{"compound": "V5Al2", "space_group": "C2/m", "method": "r²SCAN with spin–orbit coupling", "magnetic anisotropy constant [MJ/m³]": 0.063, "magnetic anisotropy energy [meV per magnetic atom]": 0.0097}
{"compound": "orthorhombic Cd₃HgO₄", "space_group": "Pmn2₁, no. 31", "method": "r2SCAN", "mean Bader basin volume (Hg) [Å³]": 22.1, "mean Bader basin volume (Cd) [Å³]": 17.6, "mean Bader basin volume (O) [Å³]": 14.5}
{"compound": "Sr2GdOsO6", "space_group": "C2/m", "method": "r²SCAN shifted to the HSE06 gap", "refractive index at 589 nm (at 26° from a)": 2.25, "refractive index at 589 nm (at 58° from c)": 2.26, "refractive index at 589 nm (at 35° from b)": 2.33}
{"compound": "Sb3SeI4Cl3", "space_group": "P3m1", "method": "r²SCAN+rVV10", "field gradient Vzz (Sb) [×10²¹ V/m²]": -14.2, "field gradient's asymmetry (Sb)": 0.10, "quadrupole coupling size (Sb) [MHz]": 186, "highest NQR line (Sb) [MHz]": 55.7, "field gradient Vzz (Se) [×10²¹ V/m²]": -2.71, "field gradient's asymmetry (Se)": 0.00}